Calculations on RuCoNiPdSi8 (space group R3m) with PBE (remark: doubtful: the cell and its end members may not have kept one structure) yield an excess enthalpy over a mechanical mixture of R-3m RuCoNi2Si8 and R-3m RuCoPd2Si8 of 3.040 meV per atom.